DFT results

AgInGeSe4 (I-4), +1.5% uniaxial strain along [001]
functional: AM05
cell volume per atom: 26 Å3/atom